compound & symmetry & system & functional & result \\
\hline
monoclinic ZrO2 & P2_1/c, #14 & point defect Fe_Zr, charge state -1, 5 unpaired electrons & GGA-PBEsol & dNN(Fe–O) 1.95 Å; spring constant for stretching between iron and the closest oxygen atom 4.1 eV/Å²; d(Fe–O) for the 2nd closest O atom 1.95 Å; radial Fe–O force constant kr (2nd closest neighbouring O atom) 3.6 eV/Å²; Fe–O distance (3rd nearest O atom) 2.08 Å; spring constant for stretching between iron and the 3rd closest oxygen atom 1.4 eV/Å² \\
monoclinic HfO2 & P2_1/c, #14 & point defect Fe_Hf, charge state -2, 4 unpaired electrons & r²SCAN & distance between Fe and its 7th closest O neighbour 2.42 Å; Fe–O stretching force constant for the 7th nearest O atom -0.9 eV/Å² \\
rhombohedral GaInZnO4 & R3m, #160 & point defect Fe_In, modeled as ordered, net defect charge +1 e, N↑ − N↓ = 4 & r²SCAN & d(Fe–O) for the 2 closest O atoms 1.92 Å; Fe–O bond-stretching force constant (2 nearest O neighbours) 4.7 eV/Å²; interatomic distance r(Fe–O) to the 3rd through 4th closest O atoms 1.95 Å; radial force constant per pair for the 3rd to 4th shortest Fe–O distances 3.4 eV/Å²; distance between Fe and its 5th closest O neighbour 2.10 Å; Fe–O stretching force constant for the 5th nearest O atom 0.6 eV/Å² \\